## Na2HfWO6 (R-3)
DFT (r2SCAN) results
formation energy: -2.7 eV/atom

## Hf3RhZn2 (P4/mmm)
DFT (r2SCAN) results
compression modulus: 143 GPa